Calculated properties

Task: estimate the DD-RSH-CAM result for Re_{Al} in magnesium aluminium oxide spinel.
Answer: nearest-neighbour distance d_NN of Re (neighbour: O), charge +4 1.84 Å, displacement of Re from the lattice site in charge state +4 0.00 Å, nearest-neighbour distance d_NN of Re (neighbour: O), charge +3 1.81 Å, displacement of Re from the lattice site in charge state +3 0.00 Å, nearest-neighbour distance d_NN of Re (neighbour: O), charge +2 1.91 Å and displacement of Re from the lattice site in charge state +2 0.01 Å